DFT results

Calculations on orthorhombic BaLaCoO4 (P2_12_12_1) with r2SCAN+U yield a spacing between the uppermost valence band and the next one of like spin of 0.00 eV.
With r2SCAN+rVV10, we obtain for MnSb4Se7 (C2/m) a spacing between the uppermost valence band and the next one of like spin of 0.10 eV.
Calculations on monoclinic Na2MnIn2O6 (C2/m) with r2SCAN+U yield a spacing between the uppermost valence band and the next one of like spin of 0.04 eV.
Calculations on NaCe2Br6 (P-31m) with r2SCAN+U yield a spacing between the uppermost valence band and the next one of like spin of 1.08 eV.
Calculations on tetragonal AgFe2GaTe4 (I-42m) with r2SCAN+rVV10 yield a spacing between the uppermost valence band and the next one of like spin of 0.69 eV.
With r2SCAN, we obtain for orthorhombic KMnVS3 (Cmcm) a spacing between the uppermost valence band and the next one of like spin of 0.39 eV.
With r2SCAN, we obtain for trigonal Sr3ZnRu2O9 (P-3m1) a spacing between the uppermost valence band and the next one of like spin of 0.02 eV.
Calculations on Cs2VTeSe2 (C2/m) with r2SCAN+rVV10 yield a spacing between the uppermost valence band and the next one of like spin of 0.00 eV.
With r2SCAN, we obtain for LiNpMo2O8 (C2) a spacing between the uppermost valence band and the next one of like spin of 0.01 eV.
Calculations on tetragonal Rb3UF8 (I4/mmm) with r2SCAN+U yield a spacing between the uppermost valence band and the next one of like spin of 2.08 eV and an energy separation between the spin-up and spin-down valence-band maxima of 2.10 eV.
With r2SCAN, we obtain for monoclinic EuZrF7 (P2_1) a spacing between the uppermost valence band and the next one of like spin of 0.00 eV and an energy separation between the spin-up and spin-down valence-band maxima of 1.15 eV.
Calculations on cubic MnTeS (F-43m) with r2SCAN yield a spacing between the uppermost valence band and the next one of like spin of 0.00 eV.
With r2SCAN+U, we obtain for monoclinic ZnNiF4 (C2/c) a spacing between the uppermost valence band and the next one of like spin of 0.00 eV.
Calculations on K4OsO4 (C2/m) with r2SCAN yield a spacing between the uppermost valence band and the next one of like spin of 0.00 eV.
With r2SCAN, we obtain for cubic PdZrF6 (Fm-3m) a spacing between the uppermost valence band and the next one of like spin of 0.01 eV.
Calculations on Mg2FeF6 (P42/mnm) with r2SCAN+U yield a spacing between the uppermost valence band and the next one of like spin of 0.00 eV and an energy separation between the spin-up and spin-down valence-band maxima of 1.84 eV.
With r2SCAN, we obtain for Cu2VO3(PO4) (Cm) a spacing between the uppermost valence band and the next one of like spin of 0.04 eV.
With r2SCAN+rVV10, we obtain for monoclinic CuPdBr6 (C2/m) a spacing between the uppermost valence band and the next one of like spin of 0.00 eV.
Calculations on NaCaCeCl6 (P-31c) with r2SCAN+U yield a spacing between the uppermost valence band and the next one of like spin of 0.00 eV and an energy separation between the spin-up and spin-down valence-band maxima of 1.96 eV.
Calculations on orthorhombic Rb4U3O10 (Cmmm) with r2SCAN+U yield a spacing between the uppermost valence band and the next one of like spin of 0.00 eV and an energy separation between the spin-up and spin-down valence-band maxima of 0.47 eV.
With r2SCAN+U, we obtain for orthorhombic Co2PaReO8 (Cmmm) a spacing between the uppermost valence band and the next one of like spin of 0.03 eV.
With r2SCAN, we obtain for monoclinic K2Ru3O8 (C2/m) a spacing between the uppermost valence band and the next one of like spin of 0.09 eV.
With r2SCAN+U+rVV10, we obtain for Li2PbMoCl8 (P-1) a spacing between the uppermost valence band and the next one of like spin of 0.09 eV.
Calculations on RbCrP2Se4S3 (C2) with r2SCAN+rVV10 yield a spacing between the uppermost valence band and the next one of like spin of 0.12 eV.
With r2SCAN+U, we obtain for monoclinic Fe3B7O14 (Cc) a spacing between the uppermost valence band and the next one of like spin of 0.00 eV and an energy separation between the spin-up and spin-down valence-band maxima of 0.97 eV.
Calculations on trigonal CaOs2O6 (P-31m) with r2SCAN yield a spacing between the uppermost valence band and the next one of like spin of 0.00 eV.
With r2SCAN+rVV10, we obtain for C9H11ClCuN6 (Pmn21) a spacing between the uppermost valence band and the next one of like spin of 0.00 eV.
Calculations on monoclinic SrCo2(HAsO4)(AsO4)(OH)·H2O (P2_1/c) with r2SCAN+U yield a spacing between the uppermost valence band and the next one of like spin of 0.07 eV.
Calculations on orthorhombic BiGa2IrO8 (Cmmm) with r2SCAN yield a spacing between the uppermost valence band and the next one of like spin of 0.22 eV.
With r2SCAN, we obtain for pyrochlore neodymium ruthenate a spacing between the uppermost valence band and the next one of like spin of 0.00 eV.
Calculations on K2RaAm2O7 (I4/mmm) with r2SCAN yield a spacing between the uppermost valence band and the next one of like spin of 0.00 eV.
With r2SCAN, we obtain for monoclinic KPuO2(NO3)3 (C2/c) a spacing between the uppermost valence band and the next one of like spin of 0.00 eV and an energy separation between the spin-up and spin-down valence-band maxima of 0.30 eV.